Calculated properties

Calculations on the (10-10) surface plane of trigonal TiTaN2 (P-3m1) (7.6 Å thick layer) with PBE yield a surface energy σ of 1.84 J/m^2.